Calculated properties

## RbMn4As3 in P4/mmm, no. 123
GGA-PBE results
volumetric mass density: 5.09 g/cm3
energy above the lowest-energy combination of other phases: 54 meV/atom
atomisation energy per atom: 3.39 eV per atom
Fermi-level density of states: 0.25 per eV per atom

## Sr2FeO3Br in P4/nmm, no. 129
r²SCAN+U+rVV10 results
volumetric mass density: 5.10 g/cm3
energy above the lowest-energy combination of other phases: -24 meV/atom

## TlMo3Se3 in P63/m, no. 176
GGA-PBEsol results
volumetric mass density: 7.91 g/cm3

## Th3CdN in Pm-3m
r²SCAN results
volumetric mass density: 10.89 g/cm3
atomisation energy per atom: 5.45 eV per atom
Fermi-level density of states: 0.931 per eV per atom

## SnSe in Pnma
vdW-DF-cx results
volumetric mass density: 6.31 g/cm3
energy above the lowest-energy combination of other phases: -88 meV/atom
measured: density 6.179 g/cm³

## Li2Fe2(PO4)(P2O7) in Cm, no. 8
r²SCAN+U results
volumetric mass density: 3.32 g/cm3
energy above the lowest-energy combination of other phases: 32 meV/atom

## Ba3Nb4O13 in I4/mmm, no. 139
r²SCAN results
volumetric mass density: 5.84 g/cm3
energy above the lowest-energy combination of other phases: 103 meV/atom
atomisation energy per atom: 6.49 eV per atom

## YNi2B2 in C2/c, no spin
r²SCAN results
volumetric mass density: 6.30 g/cm3
atomisation energy per atom: 5.76 eV per atom
Fermi-level density of states: 0.439 per eV per atom

## SrCaSi2P4 in I-4, no. 82
r²SCAN+rVV10 results
volumetric mass density: 2.90 g/cm3
atomisation energy per atom: 4.31 eV per atom

## CaFeSi2O6 in C2/c
r²SCAN+U results
volumetric mass density: 3.64 g/cm3
energy above the lowest-energy combination of other phases: -10 meV/atom
measured: density 3.65 g/cm³ (hedenbergite, calculated from X-ray cell)

## Sc2Co3Al in R32, no. 155
r²SCAN results
volumetric mass density: 5.57 g/cm3
energy above the lowest-energy combination of other phases: 24 meV/atom
atomisation energy per atom: 4.66 eV per atom
Fermi-level density of states: 0.67 per eV per atom

## MnCo2Ga5 in P42/m, no. 84
r²SCAN results
volumetric mass density: 7.15 g/cm3
atomisation energy per atom: 3.54 eV per atom
Fermi-level density of states: 0.373 per eV per atom